One added atom of cobalt in NiSi2 (Fm-3m) (having taken the site of one Ni, which it pushed off) was studied in RPBE (remark: not checked against measurements; a lower pair with a displaced host atom isn't counted; the real crystal may never be dilute in its defects), where its formation energy relative to that of Co's most stable site (extreme Ni-rich limit, where a native defect costs no energy) equals 1.54 eV, its formation energy relative to that of Co's most stable site (extreme Si-rich limit, where a native defect costs no energy) equals 2.86 eV and its formation energy relative to that of Co's most stable site (chemical potentials midway between their two extremes) equals 2.20 eV.
Within DFT-HSE06, a B–Mg defect pair (B_{N}–Mg_{B}) in h-BN (P63/mmc) (at the measured lattice, charge 0, spin 1/2, about C1 symmetry, nucleus: B with 2 B at 1.60 to 1.61 Å, part of the defect and with the most spin) (remark: in a test radical the isotropic part was over 25% off the all-electron value) is found to have a principal ¹¹B hyperfine value (smallest in size) of 118 MHz, a principal ¹¹B hyperfine value (middle in size) of 119 MHz, a principal ¹¹B hyperfine value (largest in size) of 215 MHz and a core-polarization part of the isotropic ¹¹B hyperfine coupling of -38.3 MHz.
Within r2SCAN+rVV10, the reaction SiH2* → SiH* + H* (decomposition of an adsorbed fragment; the group's H moves to a surface Si atom that is two bonds from its site) bridging the two atoms of one dimer (Si and Si) on otherwise clean silicon(001)-2×1, strained by +1.5% in-plane (2.44 nm² cell) (remark: this method missed its lab check on barriers; the path was followed in a higher electronic state) is found to have an activation barrier of 1.11 eV and a reverse barrier of 1.06 eV.
Within DFT (LDA), wurtzite Zn0.67Mg0.33O with Ga on 8.33% of the cation sites and compensating vacancies on 4.17% of the cation sites (stress-free, one quasi-random Zn26Mg16Ga4O48 cell) (remark: the same calculation in r2SCAN+rVV10 missed its lab check) is found to have an optical permittivity perpendicular to c of 3.91 and an optical permittivity along c of 3.99.